SrLaGaO4 (I4mm), +1.5% biaxial strain in the (110) plane by DFT (PBEsol) (remark: doubtful) -> orientationally averaged effective hole mass (harmonic average) 1.052 m_0
cubic BaTiO₃ (Pm-3m, no. 221), uniaxial [111] strain of +2%, laterally clamped by DFT (PBE) (remark: doubtful) -> orientationally averaged effective hole mass (harmonic average) 1.176 m_0
KBiTi₂O₆ (Fm-3m, no. 225), at a pressure of 4 GPa by PBE+SOC (remark: doubtful) -> orientationally averaged effective hole mass (harmonic average) 1.479 m_0
TiO2 (P3221), +1.6% uniaxial strain along [1-100] by GLLB-SC (remark: doubtful) -> orientationally averaged effective hole mass (harmonic average) 2.318 m_0; vs lab value: unstrained TiO2 (anatase, I41/amd): hole mass 0.8 m_e (298 K)
SnPSe3 (C2/m) by optB88-vdW -> orientationally averaged effective hole mass (harmonic average) 0.432 m_0
W₂TeSe₃, 2D sheet by PW91 -> orientationally averaged effective hole mass (harmonic average) 0.468 m_0
Na₂TaNbO₆ (Fm-3m, no. 225), uniaxial strain ∥ [110]: +2% by DFT (PBEsol) (remark: doubtful) -> orientationally averaged effective hole mass (harmonic average) 1.611 m_0
orthorhombic CaHfO₃, (100) in-plane biaxial strain of +1% by DFT-LDA -> orientationally averaged effective hole mass (harmonic average) 0.805 m_0, E_strained − E_unstrained 2.256 meV/atom, mean in-plane stress (negative in compression) 3.207 GPa
SrBaZr₂O₆ (P4/mmm, no. 123) by DFT (PBEsol) (remark: doubtful) -> orientationally averaged effective hole mass (harmonic average) 1.233 m_0
InBiC3N6 (R3c) by DFT (PBEsol) -> orientationally averaged effective hole mass (harmonic average) 2.355 m_0
ScInO₃ (R32, no. 155) by DFT-LDA (remark: doubtful) -> orientationally averaged effective hole mass (harmonic average) 1.377 m_0
Ti₃SiO₈ (C2/m, no. 12), cell parameters taken from Ge₃SiO₈ by DFT (PBE) -> orientationally averaged effective hole mass (harmonic average) 2.099 m_0
cubic double perovskite MgSr₂TeO₆ (Fm-3m, no. 225) by DFT (PBEsol) (remark: doubtful) -> orientationally averaged effective hole mass (harmonic average) 1.071 m_0
Al4S3Se3 (P2/m) by r2SCAN+D3(BJ) (remark: doubtful) -> orientationally averaged effective hole mass (harmonic average) 0.541 m_0
Al₂PAs (P3m1, no. 156), [0001]–[1-100] shear strain: +3.6% by PBEsol+D3(BJ)-ATM -> orientationally averaged effective hole mass (harmonic average) 0.356 m_0, E_strained − E_unstrained 2.801 meV/atom, shear stress 1.179 GPa
HfSe2, sheet by DFT-LDA -> orientationally averaged effective hole mass (harmonic average) 0.153 m_0
CdHgH3F (Amm2) by PBE+D3 -> orientationally averaged effective hole mass (harmonic average) 0.480 m_0
NaAlH₄ (P4₂/nmc, no. 137) by mBJ (remark: doubtful) -> orientationally averaged effective hole mass (harmonic average) 1.587 m_0
zinc-blende ZnSe (F-43m), +3.6% biaxial strain in the (001) plane, other dimensions held by rev-vdW-DF2 -> orientationally averaged effective hole mass (harmonic average) 0.182 m_0; vs lab value: unstrained ZnSe (F-43m): hole mass 0.6 m_e (density-of-states)
Na₃LiNb₄O₁₂ (C2, no. 5), (001) in-plane biaxial strain of -1.5% by r2SCAN meta-GGA -> orientationally averaged effective hole mass (harmonic average) 4.166 m_0, E_strained − E_unstrained 4.918 meV/atom, mean in-plane stress (negative in compression) -3.971 GPa
BiSbSe₂Te (R3m, no. 160) by DFT-LDA (remark: doubtful: the gap is so narrow that the bands may be inverted) -> orientationally averaged effective hole mass (harmonic average) 0.130 m_0
Li₅BiO (F-43m, no. 216), at a pressure of 2 GPa by PBE+D3(BJ) -> orientationally averaged effective hole mass (harmonic average) 0.130 m_0
Ca₂H₂ClBr (P4mm, no. 99) by PBE+D3(BJ) (remark: doubtful) -> orientationally averaged effective hole mass (harmonic average) 2.071 m_0
SnCdO2 (Aem2), on the lattice of SnGeO2 by GLLB-SC -> orientationally averaged effective hole mass (harmonic average) 1.052 m_0